DFT results

## FeMnAs (F-43m, #216), (110) surface plane, d_slab = 3.8 Å
PET-OMat-S (machine-learned potential) results
surface energy γ: 1.5 J/m²

## SnPt6Nb (P4/mmm, #123), neutral Pt on the Sn site (Pt_Sn), 32-atom cell, μi = μi(pure element)
PET-OMAD-S (machine-learned potential) results
defect formation energy: 0.7 eV

## Mo2Nb2S3Se5 (P3m1, #156), Cr at the Nb position (Cr_Nb) (site 2 of 2), site fraction 1/6
hybrid DFT (HSE06) results
D(E) averaged from about 0.4 eV below to about 0.4 eV above EF: 0.163 states/eV per atom
DOS spin polarization near EF: 9.50 %
total spin magnetic moment of the cell: 0.672 μ_B
largest local spin magnetic moment μ_spin: 2.738 μ_B

## beta-ZrSi (Cmcm, #63)
AM05 results
D(E) averaged from about 0.2 eV below to about 0.2 eV above EF: 0.281 states/eV per atom
average Fermi velocity: 4.810 10⁵ m/s

## Bi6AuPd3Sb2 (R-3, #148), (0001) surface plane, d_slab = 7.9 Å
DFT (r2SCAN) results
mean nearest-neighbour (NN) spacing: 2.862 angstrom
distance between the top and bottom atomic planes of the slab: 6.230 angstrom
separation of the closest pair of atoms: 2.827 angstrom

## β-GaN, Co at the Ga position (Co_Ga), site fraction 1/16
DFT (r2SCAN) results
total spin magnetic moment of the cell: 4 μ_B
largest local spin magnetic moment μ_spin: 2.731 μ_B

## InSc5N6 (Pmmm, #47), neutral interstitial N (N_i), 48-atom simulation cell
DFT (PBEsol) results
total spin magnetic moment of the cell: 1 μ_B
largest local spin magnetic moment μ_spin: 0.167 μ_B

## Al2Ga2InP5 (Cm, #8)
DFT (PBEsol) results
minimum optical phonon frequency ω_min at the Γ point (imaginary modes negative): 68.09 cm-1

## Y3Au2Al3 (P31m), Ni substituting for Au, 1 in 6
DFT (PBEsol) results
D(E) averaged from about 0.4 eV below to about 0.4 eV above EF: 0.631 states/eV per atom

## Co9V2Ti (P4/mmm, #123)
DFT (r2SCAN) results
D(E) averaged from about 0.4 eV below to about 0.4 eV above EF: 0.899 states/eV per atom

## CuSO4 (P21/m, #11)
r²SCAN+D3(BJ) results
remark: not the ground state
unit-cell parameter a: 4.693 angstrom
b lattice parameter: 6.698 angstrom
c: 4.725 angstrom
density ρ: 3.574 g/cc
mean nearest-neighbour (NN) spacing: 1.566 angstrom
angle β between the conventional lattice vectors a and c: 93.01 °
observed: CuSO4 (chalcocyanite, Pnma): density 3.902 g/cm³ (synthetic, from X-ray cell)

## HgBeGeSe4 (I-4, #82), neutral Hg vacancy defect (Vac_Hg), 35-atom simulation cell
r²SCAN+D3(BJ)-ATM results
theoretical widest DOS gap near the Fermi level EF: 1.204 eV
theoretical electronic gap between occupied and empty levels: 0.000 eV